Calculated properties

At the DFT (r2SCAN) level, LaRhZn [C2/m] shows an unscreened Drude plasma energy of 4.17 eV, a lowest principal unscreened plasma frequency of 3.54 eV, a first (lowest) plasmon energy of 11.61 eV, a Q_LSP (−ε′/ε″) at 633 nm of 0.02, a solar absorptance of an opaque sample of 44 % and a visible transmittance T_vis at a film thickness of 10 nm of 26 %.
According to DFT (r2SCAN), Ni₂Cu₆Au [R3̄m] has an unscreened Drude plasma energy of 5.73 eV, a lowest principal unscreened plasma frequency of 5.16 eV, a Q_LSP (−ε′/ε″) at 633 nm of 0.48, a solar absorptance of an opaque sample of 31 %, a visible transmittance T_vis at a film thickness of 10 nm of 22 % and a hyperbolic bandwidth of 0.00 eV.